With r²SCAN shifted to the HSE06 gap, we obtain for PrHo3S6 (space group P21/m) a refractive index at 589 nm for light polarized at 7° to a of 2.65, an index of refraction along b at a wavelength of 589 nm of 2.68 and a 589 nm index of refraction with vibration direction nearly normal to (001) of 2.68.